Calculated properties

With DFT (r2SCAN), we obtain for Ba5 Mg4 Zn4 (space group I4/m) a cell volume per atom of 32.5 A^3/atom.
Calculations on Ca1 Mg2 Sb2 (space group P-3m1) with an optimally tuned hybrid with spin-orbit coupling yield a calculated band gap Eg of 1.39 eV.
Calculations on F5 O1 V2 (space group P1) with DFT (r2SCAN) yield a percentage of the positive CTE contribution offset by negative-Grüneisen modes at 300 K (r2SCAN) of 7 % and a relaxation strength for thermoelastic damping (TED) at 300 K from r2SCAN of 6.23 parts per thousand.
With AMSET without the carriers' screening of phonons (r2SCAN's bands fitted to HSE06's, with spin-orbit coupling), we obtain for AgZnGaS3 (space group Cm) an n-type carrier mobility at 600 K computed with AMSET of 84 cm² V⁻¹ s⁻¹, an n-type PF_max at 600 K calculated with AMSET of 4.0 μW/(cm K²), an AMSET-predicted Seebeck coefficient α at 600 K for 10¹⁹ cm⁻³ electron doping of -193 μV/K, a peak n-type ZT at 600 K with an assumed lattice thermal conductivity of 0.20, an electron drift mobility along the second-best axis at T = 600 K from AMSET of 82 cm² V⁻¹ s⁻¹ and a 1/τ_POP (electrons, pure crystal, 600 K) of 88.7 per ps.